Simulation summary

At the DFT (PBEsol) level, Si$_{2}$CGe [R3m] shows a formation energy per atom of 0.39 eV per atom.